Calculated properties

crystal  space group  system  method  remark  result
O on N's site with added H near the interface of Al2O3 on GaN(0001)  -  0.9 Å inside GaN from interface 1, Al$_{2}$O$_{3}$/GaN on the (0001) Ga face  HSE06 hybrid DFT  one site in one model; not checked against measurements  E$_{b}$,H (positive if bound) w.r.t. interstitial H 5.1 Å into GaN at E$_{F}$ = E$_{V}$(GaN) 0.82 eV; E$_{bind}$(H) w.r.t. H_i 5.1 Å into GaN, positive if bound, E$_{F}$ = E$_{midgap}$ of GaN 0.82 eV; energy gained by moving H from an interstitial site 5.1 Å into GaN to the bound site, E$_{F}$ at the conduction-band edge of GaN 1.33 eV
initially bare α-MoO3(010), after replacing 7.0 O per nm² by S  -  periodic surface cell, 1.29 nm² in area  HSE06//r2SCAN+rVV10  the slab may be too thin  highest occupied energy level in the top half of the slab with respect to vacuum -7.59 eV; LUMO energy of the top half of the slab with respect to the vacuum level -4.89 eV
wurtzite GaN  P6$_{3}$mc  vacancy–Mg defect pair (Vac$_{\mathrm{Ga}}$–Mg$_{\mathrm{Ga}}$), total magnetic moment 2 μB for q = -2 and 1 μB for q = -3  HISS  the pair isn't bound at some charges; such barriers missed their lab check, and real ones can be far lower  classical electron capture barrier at charge -2 from the configuration coordinate diagram 0.15 eV; Marcus activation energy for electron capture by the defect in charge state -2 0.17 eV; Marcus barrier for hole capture in charge state -3 1.24 eV
fluorinated m-HfO$_{2}$(001) with 7.6 bridging F/nm²  -  O atom (bonded to H and C; donating an H bond to O) of intact adsorbed HCOOH, adsorption density 0.95 nm⁻²  PBEsol ΔSCF on r2SCAN+rVV10 geometries  not checked against measurements; one of several forms of this termination; the surface is metastable, as it has a lower form  O 1s binding energy shift relative to O bonded to H and C in gas-phase HCOOH -1.48 eV
SiI$_{3}$CH$_{3}$(ads) → CH$_{3}$(ads) + SiI$_{3}$(ads) on Mo$_{5}$Si$_{3}$(110) with Si termination  -  -  RPBE//rev-vdW-DF2  only an estimate, as no saddle converged  saddle-point energy with respect to the gaseous reactant 1.20 eV
clean Ru(0001) surface  -  surface Ru atom (bonded to 9 Ru, and to Ru of the adsorbate; level with the adsorbate-free surface's top heavy atom; one of 3 alike) beside the adsorbed product of the step Ru(EtCp)2 → Ru(EtCp)* + EtCp*, adsorption density 0.99 nm⁻²  r2SCAN on r2SCAN+rVV10 geometries  the product may have lower forms  ground-state Bader charge of Ru -0.03 e; atoms-in-molecules (AIM) charge on Ru with the core vacancy present and its charge counted -0.33 e
AlAs  F-43m  recoiling As atom, bonded to 4 Al, 144-atom cell at 0 K, kicked about 3° off [100], 52° from pointing at a bonded neighbour, on a line that passes 1.9 Å from the Al atom 4.3 Å ahead, one trajectory after a recoil of 13.1 eV  PBEsol on r2SCAN geometries  not checked against measurements  highest potential energy of any trajectory frame, referenced to the ideal crystal 10.03 eV
amorphous oxide of In and Ga in the atomic ratio 2:1  -  O atom (neighbours Ga at 1.91 Å (which has 4 O), Ga at 1.98 Å (5 O), In at 2.28 Å (6 O), In at 2.32 Å (6 O)), pristine, quenched model 7, 1 eV broadening, energies calibrated against the measured ZnO peak  r2SCAN with a full core hole  not checked against measurements; a learned potential made the glass  O K-edge absorption cross section at the 1st of 2 peaks 1.39 Mb; peak absorption cross section at the oxygen K edge (2nd peak out of 2) 0.79 Mb
gaseous La(NEtMe)2(OH)  -  name: bis(ethylmethylamido)(hydroxo)lanthanum  binary-encounter-Bethe (BEB) theory on Hartree-Fock orbitals with an ωB97M-V threshold  not checked against measurements  maximum total electron-impact ionization cross section 28.4 Å²; electron impact energy at maximum σ$_{ion}$ 76 eV
MoO$_{2}$BrF + HF → MoO$_{2}$F$_{2}$ + HBr (gas-phase protonolysis)  -  -  CCSD(T)//ωB97X-D3(BJ)  the same calculation in ωB97M-V missed its lab check on activation energies; its basis overbinds saddles with such heavy atoms, so the barrier is probably too low  ΔH‡(298 K) relative to separated reactants on the singlet surface 45.7 kJ mol⁻¹
α-Ga2O3 (R-3c) with Ta on 3.12% of the Ga sites (1.3×10²¹ cm⁻³)  -  periodic array of neutral dopants, at the undoped r2SCAN lattice, site symmetry 1, no spin-orbit coupling  TASK on r2SCAN geometries  the same calculation in HSE06 missed its lab check; another form is close in energy, and other methods may prefer it; dopant states pin the Fermi level, so the carrier count is an estimate  c-axis electron conductivity mass of the pristine host under equivalent rigid-band n-type doping 0.414 m₀; m*$_{opt}$ ⊥ c (undoped host, rigid bands, same n) 0.393 m₀
non-crystalline In–Ga–Zn oxide with [In]:[Ga]:[Zn] = 3:1:1  -  O atom (bonded to 1 In, 1 Ga and 1 Zn; 2.92 Å from the defect) at an O vacancy with one H 3.9 Å away (charge +1; as H on metal; the missing O was bonded to 1 In and 3 Zn; the metals nearest to the vacant site are Zn at 2.0 Å, Zn at 2.1 Å, Zn at 2.4 Å, In at 2.5 Å and In at 3.0 Å)  HSE06 on r2SCAN geometries  such values missed their lab check; a learned potential made the glass  ¹⁷O quadrupole coupling constant (C_Q) 4.88 MHz
GeO$_{2}$ in the amorphous state  -  one triplet O2 molecule, lowest-energy solute site in one amorphous cell, centred 2.96 Å from the nearest atom of the solute-free host, minimum solute–host separation r(O–O) = 2.95 Å  rev-vdW-DF2 on r2SCAN+rVV10 geometries  not checked against measurements; a learned potential made the glass; the search can miss sites where the gas takes an electron or reacts  insertion energy (from the gas phase, negative when bound) -0.21 eV
β-Si$_{3}$N$_{4}$  -  Si–Mg defect pair (Si$_{\mathrm{N}}$–Mg$_{\mathrm{Si}}$), at the N site with 3 Si neighbors (average distance 1.73 Å), spin moment 1 μB in the +2 charge state and 0 μB in the +1 charge state, with the +2 charge state in a metastable structure  DD-r2SCAN  such values missed their lab check  E$_{em}$ for electron capture at q = +2 (vertical, if radiative) 3.53 eV; vertical optical transition energy for electron ionization at q = +1 5.97 eV; vertical emission energy for radiative hole capture at charge state +1 0.98 eV; vertical valence-band-to-defect transition energy, initial charge +2 3.43 eV
SiHI$_{2}$ adsorbed on Si-terminated Mo$_{3}$Si(110) precovered with 5.9 I per nm²  -  slab area 1.35 × 10⁻¹⁴ cm² per cell  RPBE//rev-vdW-DF2  the same calculation in rev-vdW-DF2 missed its lab check on clean surfaces; the layer rearranges into a higher form than its reference, and a lower one may exist; an adsorbed state may be short-lived  ΔΔE_ads vs. clean surface (positive = weaker binding) 2.75 eV
OH-terminated α-cristobalite SiO$_{2}$(101) with 4.9 single Si-OH groups per nm²  -  band of the antisymmetric Si-O stretch of O bonded to two Si (one mode per cell) at the reacting site before the step O-SiMe3* + [AlMe2(OiPr)]2 → O-Al2Me3(OiPr)2* + SiMe4 (earlier: SiMe3(NMe2) binds at O-H and loses NMe2 as HNMe2), computational cell 1.6 nm² in area  r2SCAN+rVV10  -  d$_{avg}$ of the bonds involved in the stretching mode 1.626 Å; interatomic force constant along the bond axis, from the Cartesian Hessian 25.6 eV/Å²
N-precovered (8.2 nm⁻²), Al-terminated θ-CuAl$_{2}$(001) with adsorbed HCN  -  slab area 1.46 × 10⁻¹⁴ cm² per cell  optB88-vdW//rev-vdW-DF2  the same calculation in rev-vdW-DF2 missed its lab check on clean surfaces; the surface itself rearranges; the layer rearranges into a higher form than its reference, and a lower one may exist; the layer has a lower arrangement that the search missed; the search may have missed a lower arrangement of the layer; may include a further rebuilding of the surface  ΔE$_{ads}$ (negative for stable adsorption) -2.43 eV; ΔΔE_ads vs. clean surface (positive = weaker binding) -0.59 eV
F interstitial in amorphous Ga-Zn-O (Ga:Zn = 1:1)  -  charge state -1, fluoride ion, bond lengths F–Ga 1.85 Å and F–Zn 2.06 Å  r2SCAN meta-GGA  a learned potential made the glass  highest defect-mode frequency in the harmonic, fixed-host approximation 480 cm^-1; Bader charge of that F -0.79 e
zinc-blende InP  F-43m  Be on In's site next to a vacancy of P, charge +2, atom: P with 1 Be at 2.14 Å and 3 In at 2.57 to 2.59 Å, 2.1 Å from the defect  r2SCAN ΔSCF  such values missed their lab check, which had only other elements; one k-point can split like atoms by about 0.3 eV  P 2p core-level shift relative to the perfect crystal 0.36 eV; initial-state contribution to the P 2p core-level shift relative to the perfect crystal 0.27 eV; final-state contribution to the P 2p core-level shift relative to the perfect crystal 0.09 eV
ferromagnetic Ni(100) with one Ni atom at a depth of 1.7 Å replaced by Zn  -  -  BEEF-vdW on rescaled rev-vdW-DF2 geometries  the same calculation in rev-vdW-DF2 missed its lab check on pure metals  incorporation energy of Zn in place of Ni with respect to crystalline Zn and ferromagnetic crystalline Ni -0.38 eV; impurity segregation energy, E(this site) − E(same site type 5.2 Å deep) 0.06 eV
Al(CH3)2 adsorbed on Al/Ir-terminated IrAl(110) precovered with 7.8 Cl per nm²  -  1.02 nm² cell  r2SCAN+rVV10//rev-vdW-DF2  the same calculation in rev-vdW-DF2 missed its lab check on clean surfaces; it binds differently on the clean surface  ΔΔE_ads vs. clean surface (positive = weaker binding) 0.34 eV
initially clean Mo(110) with 14.3 H atoms added per nm²  -  recoil ejection of H from the surface, outward normal impulse on an outermost hydrogen atom bound to the surface via 3 molybdenum neighbors, recoil energy 3.303 eV, one trajectory in a 0.84 nm² simulation cell at 0 K  r2SCAN molecular dynamics  -  magnetization integrated over the atomic spheres of the H at 2.2 fs 0.00 μ_B; magnetization integrated over the atomic spheres of the H at 4.77 fs 0.00 μ_B; magnetization integrated over the atomic spheres of the H at 8.28 fs 0.00 μ_B; magnetization integrated over the atomic spheres of the H at 12.55 fs 0.32 μ_B; magnetization integrated over the atomic spheres of the H at 21.03 fs 0.36 μ_B
intermediate of the gas-phase protolysis Ru(dmpd)2 + HI → Ru(dmpd)I + Hdmpd  -  singlet, whose only reacting bonds are the old Ru-C and the new H-C; Hdmpd: 2,4-dimethyl-1,3-pentadiene, dmpd: 2,4-dimethylpentadienyl  PW6B95-D3(BJ)//ωB97X-D3(BJ)  not checked against measurements  enthalpy minus the summed enthalpies of the isolated reactants, all at 298 K -7.4 kJ mol⁻¹
non-crystalline In–Ga–Zn oxide with [In]:[Ga]:[Zn] = 3:2:1  -  O atom (neighbours Ga at 1.83 Å (which has 4 O), Zn at 1.86 Å (4 O), In at 2.17 Å (6 O); 2.95 Å from the defect) at an O vacancy (charge 0; the missing O was bonded to 2 In and 1 Zn; nearest metals In at 1.6 Å, In at 2.3 Å, Ga at 2.8 Å, Zn at 2.9 Å and Ga at 3.4 Å), broadening width 1 eV, energies corrected to reproduce the experimental peak in ZnO  LAK with a full core hole on r2SCAN geometries  not checked against measurements; a learned potential made the glass  O K-edge absorption cross section at the 1st of 4 peaks 1.07 Mb; peak absorption cross section at the oxygen K edge (2nd peak out of 4) 0.84 Mb; σ$_{peak}$ (O K-edge XAS, peak 3 of 4) 0.41 Mb; cross section at the 4th of 4 maxima in the O K-edge XANES 0.36 Mb
fluorine-passivated α-Al$_{2}$O$_{3}$(0001) with 10.2 fluorine atoms per nm²  -  ligand transfer F* + SiHCl(CH3)2 → H* + SiFCl(CH3)2, which hands H to a top Al atom (originally bonded to 2 O and 2 F), periodic surface cell, 1.37 nm² in area  r2SCAN+rVV10  this method missed its lab check on barriers; a more strongly bound state lies off this path; the starting site has a lower form  max_(i<j) (E$_{j}$ − E$_{i}$) along the reaction path, including desorption 0.76 eV
monoclinic ZrO$_{2}$  P2$_{1}$/c  Ge–C defect pair (Ge$_{\mathrm{Zr}}$–C$_{\mathrm{O}}$), charge +1, spin 1/2, on the O site with 4 Zr at a mean 2.21 Å, about C1 symmetry, nucleus: Zr with 7 O at 2.02 to 2.33 Å, 3.24 Å from the atom with the most spin  DD-PBE0 on HSE06 geometries  this charge is never the stable one  quadrupolar coupling constant of ⁹¹Zr -38.2 MHz; Voronoi atomic spin population ρ 0.009 electrons
cubic SrTiO$_{3}$ (Pm-3m) containing 6.2×10²⁰ cm⁻³ substitutional La on Sr sites (3.7% site fraction)  -  periodic charge-neutral doping, pristine r2SCAN lattice constants, SOC not included  LAK on r2SCAN geometries  not checked against measurements; forms that distort the whole host were lower  folding-corrected band slope dE/dk at the Fermi surface relative to the undoped band's 0.99; Bloch spectral weight of the unfolded band at the Fermi level E$_{F}$ 99 %; La character of the band at the Fermi surface 0.2 %; replaced-atom character of the undoped band at the Fermi surface 0.1 %
zinc blende GaAs  F$\bar{4}$3m  vacancy–Sn defect pair (Vac$_{\mathrm{Ga}}$–Sn$_{\mathrm{Ga}}$), charge 0, spin 1, about Cs symmetry, nucleus: As with 3 Ga at 2.44 to 2.46 Å, with the most spin  DD-PBE0 on HSE06 geometries  probably depends on the cell's size  Voronoi atomic spin population ρ 0.324 electrons
gas-phase dissociative ionization e⁻ + Nb(NMe2)2 → Nb(NMe2) + NMe2⁺ (rearranged) + 2 e⁻  -  -  ωB97M-V//ωB97X-D3(BJ)  not checked against measurements  minimum energy thermochemically required for the reaction at 0 K 9.29 eV
gaseous Te(OH)(OtBu)  -  name: (tert-butoxo)(hydroxo)tellurium  r2SCAN-D4//ωB97X-D3(BJ)  not checked against measurements  vertical ionization energy 7.87 eV; AIE 7.61 eV; EA_ad 1.22 eV; first VDE of the corresponding monoanion 2.53 eV
non-crystalline In–Ga–Zn oxide with [In]:[Ga]:[Zn] = 1:1:2  -  Zn atom (bonded to 4 O; 3.57 Å from the defect) at an O vacancy holding one H (charge -1; as H on metal; the missing O was bonded to 1 In, 1 Ga and 2 Zn; nearest metals In at 2.0 Å, Zn at 2.0 Å, Zn at 2.1 Å, Ga at 2.2 Å and Zn at 3.4 Å)  HSE06 on r2SCAN geometries  such values missed their lab check; a learned potential made the glass; metals trap two of the electrons, and in HSE06 such forms are almost never as stable as charge +1  ⁶⁷Zn quadrupole coupling C_Q (eQV_zz/h) -20.5 MHz
HfZrO$_{4}$  Pc  Ti–F defect pair (Ti$_{\mathrm{Hf}}$–F$_{\mathrm{O}}$), polar orthorhombic phase, Hf and Zr in alternate (001) planes, charge -1, spin 1, on the O site with 2 Hf and 1 Zr at a mean 2.11 Å, about C1 symmetry, nucleus: Hf with 7 O at 2.06 to 2.22 Å, 3.38 Å from the atom with the most spin  HSE06 hybrid DFT  hardly checked against measurements for such a metal; the isotropic part lacks core polarization  ¹⁷⁷Hf principal hyperfine coupling constant (smallest in magnitude) 4.42 MHz; hafnium-177 hyperfine interaction tensor eigenvalue with the middle absolute value 4.85 MHz; ¹⁷⁷Hf A-tensor eigenvalue of largest magnitude 4.89 MHz